First-principles data

* wz-CoO(0001) with 5.7 bridging OH nm⁻², as a model of the native oxide on cobalt, MoCl5 adsorbed on a full inhibitor layer of butylphosphonic acid (bound by BuPO3H2 → PC4H10O3* + H*; 2.8 per nm²), less one molecule per cell,, 1.40 nm² cell: HSE06-D3(BJ)//r2SCAN+rVV10 (remark: not checked against measurements; includes a rearrangement of the surface; its electronic state is in doubt) molecular adsorption energy (negative if bound) -1.82 eV
* bare tungsten(110), bis(cyclopentadienyl)dimethylhafnium adsorbed on a full inhibitor layer of butanethiol (bound by BuSH → C4H9S* + ½ H2; 6.1 per nm²), 1.48 nm² cell: r2SCAN+rVV10 (remark: not checked against measurements) molecular adsorption energy (negative if bound) -0.44 eV
* bare Mo(110), MoCl5 adsorbed on a full inhibitor layer of octylphosphonic acid (bound by OctPO3H2 → PC8H18O3* + ½ H2; 5.9 per nm²), less one molecule per cell,, 1.54 nm² cell: rev-vdW-DF2//r2SCAN+rVV10 (remark: not checked against measurements; the adsorbed precursor is ionized, so this holds only at about one per cell; the reference layer relaxed to a lower form) molecular adsorption energy (negative if bound) -1.38 eV
* hydroxylated monoclinic ZrO2(-111), with 4.5 bridging OH per nm², carrying the product of O-H* + Ru(EtCp)(NC4H4) → O-Ru(EtCp)* + pyrrole, H2 adsorbed, 1.33 nm² cell: ωB97M-V//r2SCAN+rVV10 (remark: not checked against measurements; the precursor's own reaction is doubtful) molecular adsorption energy (negative if bound) -0.21 eV
* bare cubic-phase TaN(100) with a distortion, tetrakis(dimethylamido)hafnium adsorbed on a full inhibitor layer of ethanol (bound by EtOH → C2H5O* + ½ H2; 7.8 per nm²), 1.54 nm² cell: rev-vdW-DF2//r2SCAN+rVV10 (remark: not checked against measurements; its electronic state is in doubt; the ideal slab's distortion is peculiar to this cell) molecular adsorption energy (negative if bound) -0.50 eV
* a-Al2O3 (7.2 OH/nm²), diethylzinc adsorbed on a full inhibitor layer of aniline (bound by aniline + OH* → C6H6N* + H2O; 4.5 per nm²), 1.11 nm² cell: HSE06-D3(BJ)//r2SCAN+rVV10 (remark: not checked against measurements; one patch of a glass that a learned potential made; the slab has a lower form) molecular adsorption energy (negative if bound) -0.50 eV
* bare NiSi(010), in the setting Pnma, whose b is the shortest axis, tetrakis(ethylmethylamido)hafnium adsorbed, 2.26 nm² cell: optB88-vdW//r2SCAN+rVV10 (remark: not checked against measurements; the slab has a lower form) molecular adsorption energy (negative if bound) -2.52 eV
* α-cristobalite SiO2(101) surface with 4.9 OCH3 groups per nm², RuO4 adsorbed, 1.63 nm² cell: rev-vdW-DF2//r2SCAN+rVV10 (remark: not checked against measurements) molecular adsorption energy (negative if bound) -0.35 eV
* bare Ru(0001), H2O adsorbed on a full inhibitor layer of trimethylamine (bound by NMe3 → C3H8N* + ½ H2; 3.2 per nm²), 1.57 nm² cell: r2SCAN+rVV10 (remark: this method missed its lab check on layers' densities and losses; includes a rearrangement of the surface) molecular adsorption energy (negative if bound) -0.60 eV
* (0001) facet of wurtzite-type ZnO bearing 5.6 bridging hydroxyl (OH) groups per square nanometer, MoCl5 adsorbed, 1.08 nm² cell: ωB97M-V//r2SCAN+rVV10 (remark: not checked against measurements; includes a rearrangement of the surface; the polar slab has an unscreened field) molecular adsorption energy (negative if bound) -5.01 eV
* hydroxylated hexagonal La2O3(0001), with 10.0 OH per nm², bis(ethylcyclopentadienyl)ruthenium adsorbed on a full inhibitor layer of aniline (bound by aniline + OH* → C6H6N* + H2O; 3.3 per nm²), less one molecule per cell,, 1.20 nm² cell: rev-vdW-DF2//r2SCAN+rVV10 (remark: not checked against measurements; the slab has a lower form; the surface has many forms, and lower ones may exist) molecular adsorption energy (negative if bound) -0.80 eV
* clean TiN (100) facet, MoO2Cl2 adsorbed on a full inhibitor layer of butanoic acid (bound by nPrCOOH → C4H7O2* + ½ H2; 5.6 per nm²), less one molecule per cell,, 1.78 nm² cell: rev-vdW-DF2//r2SCAN+rVV10 (remark: not checked against measurements; it binds more strongly between the inhibitors; the adsorbed precursor is ionized, so this holds only at about one per cell) molecular adsorption energy (negative if bound) -0.62 eV
* a-InGaZnO4 (6.9 OH/nm²), MoOCl4 adsorbed, 1.16 nm² cell: rev-vdW-DF2//r2SCAN+rVV10 (remark: not checked against measurements; includes a rearrangement of the surface; one patch of a glass that a learned potential made; the adsorbed molecule has a nearly broken bond; the slab has a lower form) molecular adsorption energy (negative if bound) -2.19 eV
* amorphous MoO3 with 4.1 OH per nm² (a model of molybdenum's native oxide), carrying the product of O-H* + Ru(EtCp)2 → O-Ru(EtCp)* + EtCpH, H2 adsorbed, 1.46 nm² cell: optB88-vdW//r2SCAN+rVV10 (remark: not checked against measurements; one patch of a glass that a learned potential made; the reference surface relaxed to a lower form) molecular adsorption energy (negative if bound) -0.14 eV
* bare copper(111), (1-ethyl-1,4-cyclohexadiene)(ethylbenzene)ruthenium adsorbed on a full inhibitor layer of 3-hexyne (bound by hexyne → C6H9* + ½ H2; 2.7 per nm²), less one molecule per cell,, 1.48 nm² cell: rev-vdW-DF2//r2SCAN+rVV10 (remark: not checked against measurements) molecular adsorption energy (negative if bound) -0.92 eV
* a-HfO2 (6.7 OH/nm²), tetrakis(dimethylamido)hafnium adsorbed on a full inhibitor layer of butanoic acid (bound by nPrCOOH + OH* → C4H7O2* + H2O; 5.0 per nm²), 1.19 nm² cell: ωB97M-V//r2SCAN+rVV10 (remark: not checked against measurements; one patch of a glass that a learned potential made) molecular adsorption energy (negative if bound) -0.81 eV